First-principles data

Ba3O4S5Sc2Zr in P1; DFT-r2SCAN (remark: doubtful: the cell and its end members may not have kept one structure); ΔH_mix relative to Ba3Sc2ZrO9 (P-3m1) and Ba3Sc2ZrS9 (P-3m1): -120.4 meV per atom